Calculations on F solute at the Σ13(431)[-111] symmetric tilt grain boundary of fcc Cu (1.02 at/nm² of solute) with DFT-r2SCAN (remark: this method missed its lab check) yield a segregation energy at the most favorable segregation site, referenced to the lowest-energy bulk Cu site (negative means segregation is favorable) of -1.35 eV.